{"compound": "alpha-Al2O3", "space_group": "R-3c", "system": "Ru on Al's site, charge +2, spin 3/2, about C3 symmetry, nucleus: Al with 6 O at 1.80 to 2.08 Å, 2.74 Å from the atom with the most spin", "method": "HSE06", "²⁷Al quadrupolar coupling constant [MHz]": 8.70, "η_EFG": 0.00, "site spin magnetisation (Voronoi-cell integration) [electrons]": 0.002}
{"compound": "wurtzite AlN", "space_group": "P6₃mc", "system": "Ag(Al) defect, charge 0, spin 1, about C1 symmetry, nucleus: Al with 4 N at 1.87 to 1.89 Å, 1.87 Å from the atom with the most spin, the lower in axial coupling's size of 2 such", "method": "PBEsol on HSE06 geometries", "²⁷Al quadrupolar coupling constant [MHz]": -2.72, "site spin magnetisation (Voronoi-cell integration) [electrons]": 0.002}